First-principles data

In-Ga-Zn oxide (amorphous, 2:1:1 metal atomic ratio), O atom (bonded to 3 In and 1 Zn; 2.66 Å from the defect) at an O vacancy (charge +2; the missing O was bonded to 2 In and 1 Zn; nearest metals In at 2.2 Å, Zn at 2.4 Å, In at 2.4 Å, In at 3.1 Å and Zn at 3.2 Å); LAK on r2SCAN geometries (remark: such values missed their lab check; a learned potential made the glass); ¹⁷O quadrupole coupling constant (C_Q): -2.86 MHz
In-Ga-Zn oxide (amorphous, 3:1:1 metal atomic ratio), O atom (bonded to 1 In and 2 Ga; 3.10 Å from the defect) at an O vacancy holding two H (charge 0; as two H on metals; the missing O was bonded to 3 In and 1 Ga; nearest metals Ga at 1.8 Å, In at 2.3 Å, In at 2.7 Å, In at 2.7 Å and In at 3.4 Å); LAK on r2SCAN geometries (remark: such values missed their lab check; a learned potential made the glass); ¹⁷O quadrupole coupling constant (C_Q): 4.55 MHz